First-principles data

LDA+U run on NiO (R-3m) finished: net moment = 0.00 μB/atom